Crystal & Space group & Case & Theory & Remark & Result \\
\hline
PtB (platinum monoboride) & #139 & +3.6% shear strain between [110] and [001] & GGA-PBEsol & - & density of states within about 0.2 eV of the Fermi energy 0.096 states/eV per atom; strain energy 3.040 meV atom⁻¹; shearing stress 1.992 GPa \\
SnZr$_3$Si & #65 & - & vdW-DF-cx & - & density of states within about 0.2 eV of the Fermi energy 0.790 states/eV per atom \\
CuAg$_2$NiO$_4$ & #10 & -0.5% biaxial strain in the (001) plane & r²SCAN & - & density of states within about 0.2 eV of the Fermi energy 0.281 states/eV per atom; spin polarisation in the vicinity of the Fermi level 7.42 %; highest spin moment of any atom 0.867 μB; strain energy 0.613 meV atom⁻¹; ⟨σ$_∥$⟩ (tension positive) -1.413 GPa \\
MnCrB8 & P2/m & - & LDA & - & density of states within about 0.2 eV of the Fermi energy 0.267 states/eV per atom; spin polarisation in the vicinity of the Fermi level 28.94 %; highest spin moment of any atom 0.406 μB \\
IrNi3Cu4 & Cmm2 & - & LDA & - & density of states within about 0.2 eV of the Fermi energy 1.299 states/eV per atom; spin polarisation in the vicinity of the Fermi level -21.78 %; highest spin moment of any atom 0.195 μB \\
InPt$_2$ & #194 & at 15 GPa & SCAN+rVV10 & - & density of states within about 0.2 eV of the Fermi energy 0.302 states/eV per atom \\
Ir$_2$Au$_3$PtFe$_2$ & #47 & +1.6% biaxial strain in the (010) plane, other dimensions held & r²SCAN & - & density of states within about 0.2 eV of the Fermi energy 0.691 states/eV per atom; spin polarisation in the vicinity of the Fermi level -48.93 %; highest spin moment of any atom 3.469 μB \\
Pt$_2$Ta$_2$SiGe & #6 & - & MS1 & - & density of states within about 0.2 eV of the Fermi energy 0.345 states/eV per atom \\
Pd$_2$PtGe$_4$ & #166 & - & HISS & - & density of states within about 0.2 eV of the Fermi energy 0.275 states/eV per atom \\
TiTaN & #129 & - & r²SCAN & - & density of states within about 0.2 eV of the Fermi energy 0.774 states/eV per atom; G$_{VRH}$ 117.9 GPa; Young's modulus (Voigt–Reuss–Hill average) 300.6 GPa; elastic modulus C$_{11}$ 434.3 GPa; elastic modulus C$_{12}$ 194.0 GPa; elastic modulus C$_{13}$ 172.3 GPa \\
Zn$_2$AuLiGe & #107 & - & HSE & - & density of states within about 0.2 eV of the Fermi energy 0.360 states/eV per atom \\
Sn$_3$Y$_2$Si$_2$ & #12 & - & r²SCAN & - & density of states within about 0.2 eV of the Fermi energy 0.432 states/eV per atom; G$_{VRH}$ 22.00 GPa; Young's modulus (Voigt–Reuss–Hill average) 59.06 GPa; Poisson's ratio from the Hill-averaged bulk and shear moduli 0.342; isotropic aggregate V$_P$ 3.921 km s⁻¹; S-wave velocity of the polycrystalline material 1.921 km s⁻¹ \\
cubic Laves phase Cr$_2$Ti & - & +2.4% uniaxial strain along [111] & MGGAC & doubtful: the k-mesh, or the interpolation on it, may be too coarse & density of states within about 0.2 eV of the Fermi energy 0.486 states/eV per atom \\
AsS (arsenic monosulfide) & #194 & - & PBEsol+D3(BJ) & - & density of states within about 0.2 eV of the Fermi energy 0.439 states/eV per atom; average Fermi velocity 9.285 10⁵ m/s \\
Ni$_3$Ta$_4$ & #191 & - & r²SCAN+rVV10 & - & density of states within about 0.2 eV of the Fermi energy 0.832 states/eV per atom \\
W$_2$ZrTa$_3$C$_3$ & #156 & - & HSE & - & density of states within about 0.2 eV of the Fermi energy 0.386 states/eV per atom \\